r²SCAN gives the 14 non-hydroxyl O atoms (those within 4 Å of the defect) at interstitial H (charge +1; as a hydroxyl; nearest metals Ga at 2.3 Å, In at 2.7 Å, Ga at 3.1 Å, In at 3.3 Å and Ga at 3.3 Å) in amorphous In-Ga-O with In:Ga = 1:2 (remark: not checked against measurements; a learned potential made the glass; without the cell's charged background, about 0.2 eV higher per unit of positive charge) a mean initial-state O 1s binding-energy shift (relative to the same atoms without the defect) of 0.14 eV. r²SCAN predicts that the 14 O atoms (those within 4 Å of the defect) at an O vacancy (charge +2; the missing O was bonded to 2 In and 1 Ga; nearest metals In at 2.0 Å, Ga at 2.1 Å, Ga at 2.5 Å, In at 2.7 Å and Ga at 3.3 Å) in melt-quenched amorphous InGaZnO4 (quench rate 3 K/ps) (remark: not checked against measurements; a learned potential made the glass; without the cell's charged background, about 0.2 eV higher per unit of positive charge) has a mean initial-state O 1s binding-energy shift (relative to the same atoms without the defect) of 0.10 eV. r²SCAN gives the 11 O atoms (those within 4 Å of the defect) at an O vacancy (charge 0; the missing O was bonded to 1 Ga and 2 Zn; nearest metals Ga at 1.5 Å, Zn at 1.5 Å, Zn at 1.9 Å, Ga at 3.0 Å and Zn at 3.3 Å) in amorphous Ga-Zn-O with Ga:Zn = 1:2 (remark: not checked against measurements; a learned potential made the glass) a mean initial-state O 1s binding-energy shift (relative to the same atoms without the defect) of 0.01 eV.